HSE gives KLaTi2O6 [I-42m] (-1.5% biaxial strain in the (001) plane) a computed band gap of 3.6 eV.

GGA-PBE gives VTi3O8 [No. 8] (+1% biaxial strain parallel to (001), zero out-of-plane strain) a magnetic moment of 0.1 μB/atom.

GGA-PBE gives Ru3GaC [No. 221] (in the ZrRu3C lattice) a density of states within about 0.2 eV of the Fermi level of 1.029 states/eV per atom, a shear modulus (Hill average) of 103.2 GPa, a Young's modulus (Hill average) of 263.9 GPa, an elastic constant C11 of 396.2 GPa, an elastic constant C12 of 99.47 GPa and an elastic constant C44 of 80.66 GPa.

PBE+D3(BJ) predicts that Sb4O4SeTe [No. 12] has a lattice constant a of 12.46 Å, a lattice constant b of 3.818 Å, a lattice constant c of 7.693 Å, a density of 7.166 g/cm³ and a β of the conventional cell of 106.4 °.

GGA-PBEsol gives ZrFeO3 [No. 148] (remark: not the ground state) a magnetic moment of 0.0 μB/atom.

PET-OMAD-S (machine-learned potential) gives PdIr2 [No. 139] (uniaxial [001] strain of -1%) a volume of 14 Å³/atom.

HSE gives a nanosheet of Sc2Ge2Se5 (isotropic in-plane strain of +2%) a computed band gap of 1.2 eV.

Measurements on unstrained Bi2Te2Se (R-3m) find a band gap of 0.3 eV. PBE+D3(BJ) predicts that Bi2Te2Se [No. 166] ((0001)-plane biaxial strain: -4.5%) has a computed band gap of 0.2 eV.

GGA-PBE gives Al2PAs [R3m] (-1% biaxial strain in the (0001) plane) a computed band gap of 1.3 eV.

PET-MAD-S 1.6 (machine-learned potential) predicts that AlGaN2 [No. 156] ((0001)-plane biaxial strain: -1%) has a volume of 11 Å³/atom.

r²SCAN gives a nanosheet of GaNaI4 an ionization potential of 6.3 eV.

GGA-PBE gives Zr2HF [P-4m2] (at 6 GPa) a density of states within about 0.2 eV of the Fermi level of 0.439 states/eV per atom and a mean Fermi velocity of 3.375 10⁵ m/s.

PBE+D3(BJ) gives ZrHfS4 [No. 10] ((100)-plane biaxial strain: +2%) a volume of 22 Å³/atom.

PW91 predicts that Ta2W2S3Se5 [No. 156] has a density of states within about 0.4 eV of the Fermi level of 0.360 states/eV per atom.

GGA-PBEsol gives Co4NbTi [No. 216] a density of states within about 0.2 eV of the Fermi level of 1.507 states/eV per atom.

GGA-PBEsol predicts that Al2Au2Pr [No. 129] ((110)-plane biaxial strain: -1.5%) has a strain normal to the (110) plane of 1.679 %.